Calculated properties

Q: What does r²SCAN give for the point defect As_Si in AlCuBaSi2 (space group I-4m2, tetragonal) (site fraction 1/10)?
A: The a-axis lattice constant is 4.307 angstrom, the lattice parameter c is 10.89 angstrom, the average distance from the dopant site to its 5 nearest neighbors is 2.750 angstrom and the atomic volume change ΔΩ/Ω_0 is 1.822 %.